First-principles data

According to rev-vdW-DF2, hexafluoroacetylacetone (enol) adsorbed on bare Pd(111) (coverage 0.95 per nm², intact) has a d_min(C_ads-Pd_surf) of 2.15 Å.